DFT results

compound	symmetry	system	theory	remark	result
LaRh2Zn3	P6/mmm	+1% axial strain in the [1-100] direction	PBEsol	-	average DOS within approximately ±0.2 eV of the Fermi level 0.522 states/eV per atom; E_strain 0.399 meV per atom; uniaxial stress σ (positive in tension) 0.722 GPa
BaGa2O4	I41/a	-	HISS+SOC	without LO-TO splitting	highest optical phonon frequency at Γ 714 cm^-1